DFT results

RuSn [#221]
functional: HSE06
calculated fundamental gap including spin–orbit effects: 0.00 eV

GeTeSe [#11]
functional: HSE06
calculated fundamental gap including spin–orbit effects: 0.20 eV